DFT results

TmN(100) (Fm-3m)/MgSb₂O₆(001) (P4₂/mnm), coincidence cell 2; r2SCAN+rVV10 with HSE06 band edges (remark: 4f levels left out); valence offset (film less substrate): 1.96 eV; conduction offset (film less substrate): -0.377 eV
K₂Se₃(010) (Cmc2₁)/NaCl(100) (Fm-3m); r2SCAN+rVV10 with HSE06 band edges; valence offset (film less substrate): 2.99 eV; conduction offset (film less substrate): -2.21 eV
P-4m2 AlInAs2(100) [zincblende (110)] on I-42d CuGaSe2(101); r2SCAN+rVV10 with HSE06 band edges; valence offset (film less substrate): -0.0249 eV; conduction offset (film less substrate): 0.00941 eV
P-3m1 La2O3(0001) on P63/mmc InGaO3(10-10), fit 2; r2SCAN+rVV10 with HSE06 band edges; valence offset (film less substrate): 0.122 eV; conduction offset (film less substrate): 2.10 eV